DFT results

An Al atom (bonded to 1 F at 1.77 Å, 4 O at 1.94 to 2.29 Å and 1 As at 2.58 Å; bonded to the added F; 1.3 Å into the amorphous Al2O3 from the interface) at an As dangling bond (backed by one Al, one Ga and one In) with added F (charge -2; 0.1 Å into the In0.5Ga0.5As from the interface) in a stack of Al2O3 on the As-terminated In0.5Ga0.5As(001) surface was studied in PBEsol ΔSCF on HSE06 geometries (remark: atoms' shifts narrowly missed their lab check; one small model of the interface; the alloy is an ordered stand-in; the passivant doesn't stay bonded at the defect; the defect has rebonded away from its first site; the frozen core made Al's shifts 12% off in test molecules), where its EB(Al 2p, with defect) − EB(Al 2p, same atom without defect) equals -0.60 eV, its initial-state term of ΔEB(Al 2p) relative to the same atom in the defect-free model equals -0.66 eV and its final-state term of ΔEB(Al 2p) relative to the same atom in the defect-free model equals 0.06 eV.